PBEsol predicts that Al3O6V in Cm, monoclinic (remark: doubtful: the cell and its end members may not have kept one structure) has an energy of mixing from Al2O3 and V2O3 in the C2/m structure of 64.99 meV/atom.